Computed values

## Si(100)-2×1 fully covered by H-Si-Si-H dimers, one impact of a neutral 50 eV Ar atom, perpendicular incidence, impact site 0.1 Å from the centre of the largest hollow among the top atoms, path missing Si (1.2 Å below the top) by 1.91 Å and Si (2.5 Å below the top) by 0.15 Å, slab temperature 0 K, at the time of peak projectile force
r2SCAN+rVV10 on r2SCAN geometries results
remark: not checked against measurements; one trajectory, not a mean
potential energy (relative to the slab at rest and the projectile far away): 24.15 eV

## clean (0001) surface of ruthenium, one impact of a neutral 5 eV O atom, normal incidence, impact line 0.77 Å from a top Ru atom and 1.30 Å from another Ru atom 2.0 Å below the top, slab at 0 K, at peak force on the projectile
RPBE on r2SCAN geometries results
remark: not checked against measurements; one trajectory, not a mean
potential energy (relative to the slab at rest and the projectile far away): 2.85 eV

## adsorbate-free monoclinic HfO2(-111), one impact of a neutral 50 eV Xe atom, incidence along the normal, b = 1.69 Å to O at the top and b = 0.10 Å to Hf at depth 0.9 Å below the top, aimed 0.1 Å from the highest Hf atom, slab at 0 K, when the force on the projectile is greatest
HSE06 on r2SCAN geometries results
remark: not checked against measurements; one trajectory, not a mean
potential energy (relative to the slab at rest and the projectile far away): 31.15 eV

## adsorbate-free amorphous InGaZnO4, one impact of a neutral 5 eV H atom, normal incidence, impact line 0.86 Å from an O atom 2.0 Å below the top and 1.02 Å from a Zn atom 2.0 Å below the top, slab at 0 K, at peak force on the projectile
r2SCAN+rVV10 on r2SCAN geometries results
remark: not checked against measurements; one trajectory, not a mean; a learned potential made the glass
potential energy (relative to the slab at rest and the projectile far away): 4.30 eV